Simulation summary

Ga₂Al₂N₃P (space group P3m1, trigonal) by MACE-MPA-0 (machine-learned potential) -> mean atomic volume 13.0 Å³ per atom
ScBi₂SbTe₆ (space group Cm, monoclinic), 2D sheet, 1-layer-thick film by WC -> electron band mass 0.17 m₀
Hf₄CN₃ (space group Pm3̄m, cubic), neutral Hf vacancy (next to 2 C and 4 N), 32-site supercell by DFT-r2SCAN -> mean outward displacement of first-shell atoms from the defect site 0.078 Å, largest host-atom relaxation distance 0.081 Å
NbWMoSi6 (space group Fmm2), neutral Si vacancy (next to 1 Mo, 1 Nb, 5 Si and 3 W), 27-atom cell by DFT-PBEsol -> mean outward displacement of first-shell atoms from the defect site -0.002 Å, largest host-atom relaxation distance 0.128 Å